Calculated properties

Ba-Ca-Al compound BaCa$_2$Al (P4/mmm), on the lattice of BaCa2Mg by r2SCAN => resistivity ρ at 300 K 51.1 micro-ohm cm
zirconium titanium gallium phosphide Zr$_3$Ti$_3$Ga$_2$P (P-62m) by r2SCAN => resistivity ρ at 300 K 39.2 micro-ohm cm